With PET-OMat-S (machine-learned potential), we obtain for TiW4 (space group R-3m) (remark: without LO-TO splitting) a highest Γ-point phonon frequency of 277 cm⁻¹.

Calculations on hexagonal RbBeP (rubidium beryllium phosphide) (space group No. 194) with r²SCAN (remark: without LO-TO splitting) yield a highest Γ-point phonon frequency of 586 cm⁻¹.

Calculations on BeCdSeTe (space group Pmm2) (+1.5% biaxial strain in the (100) plane, other dimensions held) with optPBE-vdW (remark: without LO-TO splitting) yield a highest Γ-point phonon frequency of 431 cm⁻¹.

With r²SCAN, we obtain for hexagonal LaCdSi (lanthanum cadmium silicide) (space group No. 194) (remark: without LO-TO splitting) a highest Γ-point phonon frequency of 301 cm⁻¹.

With HSE06, we obtain for stannite-type InMn2CuSe4 (remark: without LO-TO splitting) a highest Γ-point phonon frequency of 221 cm⁻¹.

Calculations on MnCo2Al (space group Fm-3m) (+2.4% biaxial strain in the (111) plane, other dimensions held) with r²SCAN (remark: without LO-TO splitting) yield a highest Γ-point phonon frequency of 348 cm⁻¹.

With PET-OMat-S (machine-learned potential), we obtain for rhombohedral ScGa2Al2N5 (scandium gallium aluminum nitride) (space group No. 160) (under biaxial strain of +1% in the (0001) plane, other dimensions fixed) (remark: without LO-TO splitting) a highest Γ-point phonon frequency of 746 cm⁻¹.

Calculations on Ni2In3 (space group P-3m1) with GGA-PBEsol (remark: without LO-TO splitting) yield a highest Γ-point phonon frequency of 211 cm⁻¹.

With HSE06, we obtain for tetragonal FePt2Ni intermetallic (space group No. 123) (under biaxial strain of +1% in the (001) plane, other dimensions fixed) (remark: without LO-TO splitting) a highest Γ-point phonon frequency of 235 cm⁻¹.

Calculations on CdHg3S4 (space group R3m) (at 0.5 GPa) with Stillinger-Weber (force field) (remark: without LO-TO splitting) yield a highest Γ-point phonon frequency of 370 cm⁻¹.

With HISS, we obtain for tetragonal AlPd2 intermetallic (space group No. 139) (keeping the AlAu2 lattice) (remark: without LO-TO splitting) a highest Γ-point phonon frequency of 192 cm⁻¹.

With GGA-PBEsol, we obtain for monoclinic Pb3Sn3S2Se4 (space group No. 5) ((010)-plane biaxial strain: -1%) (remark: without LO-TO splitting) a highest Γ-point phonon frequency of 211 cm⁻¹.

With GGA-PBEsol, we obtain for MgBe2ZnS4 (space group P-42m) (-1% biaxial strain in the (001) plane) (remark: without LO-TO splitting) a highest Γ-point phonon frequency of 569 cm⁻¹.

With HSE06, we obtain for Sb3Al2N5 (space group I-4m2) (remark: without LO-TO splitting) a highest Γ-point phonon frequency of 738 cm⁻¹.

Calculations on CaCuMgSi2 (space group I-4m2) with r²SCAN (remark: without LO-TO splitting) yield a highest Γ-point phonon frequency of 443 cm⁻¹.

Calculations on monoclinic Sn2Be2P3As (space group No. 5) ((001)-plane biaxial strain: -1.2%) with GGA-PBEsol (remark: without LO-TO splitting) yield a highest Γ-point phonon frequency of 608 cm⁻¹.